Calculated properties

V_Al near the Al$_2$O$_3$/Al$_{0.25}$Ga$_{0.75}$N(0001) interface, 4.1 Å into the Al0.25Ga0.75N from interface 2, the N face, (000-1), of Al0.25Ga0.75N against Al2O3, at a site bonded to 4 N, Fermi level at the VBM of Al0.25Ga0.75N, against fcc Al by HISS (remark: one site in one model; a hybrid's energy for a metal is a doubtful reference; not checked against measurements) => defect formation energy E$_f$ for q = 0 9.89 eV, defect formation energy E$_f$ for q = -1 11.80 eV, defect formation energy E$_f$ for q = -2 14.26 eV, defect formation energy E$_f$ for q = -3 17.15 eV